DFT results

Calculations on SrNbAsO6 in P312 with DFT-PBE yield an electron effective mass of 0.66 electron masses.
Calculations on ferroelectric LiTaO3 with vdW-DF-cx (remark: doubtful) yield an electron effective mass of 0.93 electron masses.
Calculations on In2GaAlO6 in R3 (at 8 GPa) with DFT-PBEsol yield an electron effective mass of 0.24 electron masses.
With r2SCAN+D3(BJ), we obtain for ordered ScI1.5Br1.5 in R3 an electron effective mass of 2.13 electron masses.